Calculated properties

With r2SCAN+rVV10, we obtain for CsErSnI6 in P312 a formation energy of -1.26 eV per atom. Calculations on ZnInF3 in Pm-3m with HSE06 yield a computed band gap of 3.59 eV. Calculations on La3YSb2 in Immm with r2SCAN+rVV10 yield an elastic constant (C44) of 29.3 GPa, an elastic constant (C55) of 26.1 GPa and an elastic constant (C66) of 44.8 GPa. Calculations on Pd2InSi in Pmmn with r²SCAN yield an interband ε2 (3 eV) of 12 and an interband ε2 (5 eV) of 6.8. Calculations on Nb2Rh3In in P4/mmm with r²SCAN yield a shear modulus of 79.1 GPa, a Young's modulus of 211 GPa, a Poisson ratio of 0.33, a density of 10.6 g/cm³, a hydrostatic bulk modulus of 209 GPa and a universal anisotropy index of 0.31. Calculations on EuZn2Sb2 in P-3m1 with r2SCAN+rVV10 yield a band centre from the Fermi level (filled shells, Sb 5s) of -10.02 eV, an electrons per atom (filled shells, Sb 5p) of 4.3 and a band centre from the Fermi level (filled shells, Sb 5p) of -3.09 eV. With r2SCAN+rVV10, we obtain for PbErInCl6 in P-31c an electrons per atom (filled shells, Pb 6s) of 2.0, a band centre from the valence band top (filled shells, Pb 6s) of -6.55 eV, an electrons per atom (filled shells, Pb 6p) of 1.2, an electrons per atom (filled shells, Er 5d) of 1.7, an electrons per atom (filled shells, In 5s) of 2.0 and a band centre from the valence band top (filled shells, In 5s) of -1.71 eV. With r2SCAN+SOC, we obtain for BiSbO3 in R-3 a valence spin splitting of 0.00 meV, a valence spin splitting coefficient α of 0.00 eV Å, a conduction spin splitting of 0.00 meV and a conduction spin splitting coefficient α of 0.00 eV Å. With r2SCAN+U, we obtain for Fr2RbCrF6 in Fm-3m an electrons per atom (filled shells, Rb 4p) of 6.0, a band centre from the valence band top (filled shells, Rb 4p) of -9.24 eV, an electrons per atom (filled shells, Cr 3d) of 3.9, a band centre from the valence band top (filled shells, Cr 3d) of -1.88 eV, an electrons per atom (filled shells, F 2p) of 5.7 and a band centre from the valence band top (filled shells, F 2p) of -3.25 eV. Calculations on Mn2SeBr2 in R-3m with r2SCAN+rVV10 yield a formation energy of -1.09 eV per atom. With r²SCAN, we obtain for Ni12Ge3Sb in P4/mmm a reflectance (450 nm) of 56 %, a reflectance (550 nm) of 66 %, a reflectance (633 nm) of 70 % and a reflectance (650 nm) of 71 %. With r2SCAN+U, we obtain for BaLa3Mn4O12 in Im-3m a site moments (Mn) of 3.30 μB. Calculations on Tl2CuHgCl6 in C2/m with r2SCAN+U+rVV10 yield a sizes of spin moments (with spin-orbit coupling, Cu) of 0.56 μB. Calculations on iridium-193 Mössbauer spectra of YFeIr in Imma with r²SCAN yield an isomer shift against Ir metal (Ir) of 1.24 mm/s. Calculations on Na2SrV2O7 in R32 with r2SCAN shifted to the HSE06 gap yield a refractive index at long wavelengths of 1.71, an electronic permittivity of 2.93, a refractive index at 589 nm of 1.75, a birefringence at long wavelengths of 0.053, a birefringence at 589 nm of 0.050 and a Abbe number of 25. With r2SCAN shifted to the HSE06 gap, we obtain for Ag2ZrTeO6 in Fm-3m an onset of direct absorption at 10 per μm of 5.12 eV, a direct absorption at 589 nm of 0.00 per μm and an efficiency of an ideal solar cell 0.5 μm thick by direct absorption of 0.0 %.